Formula; Symmetry; Theory; DOS at the Fermi level [per eV per atom]
Ca6Ag2P; P21/c, No. 14; r²SCAN; 0.47